Computed values

orthorhombic ReCu3As2Se2 (Cmm2) by r2SCAN → shear modulus 27 GPa, modulus of elasticity 68 GPa
orthorhombic AgAl2F7 (Imma) by r2SCAN → volume per atom 12.2 Å³ per atom
triclinic Ca12Te4O25 (P1) by HSE06 → theoretical band-gap energy 4.45 eV
rhombohedral Sr3Mn2O8 (R-3m) by r2SCAN → volume per atom 13.7 Å³ per atom
orthorhombic Hf3Ir4Si4 (Immm) by LDA → shear modulus 112 GPa, modulus of elasticity 290 GPa
rhombohedral Li14Ir5B10C10 (R-3m) by r2SCAN+D4 (remark: the magnetic order is undecided) → net spin moment 0.00 Bohr magnetons per atom
(011) orthorhombic In2SbAs surface (P212121) by r2SCAN+rVV10 → γ_surf 0.58 J/m2
tetragonal KGaGe (P4/nmm) by r2SCAN+rVV10 → calculated density 4.00 g cm⁻³, energy relative to the most stable decomposition products 57 meV atom⁻¹, E_coh 2.90 eV atom⁻¹, DOS(E_F) 0.17 per eV per atom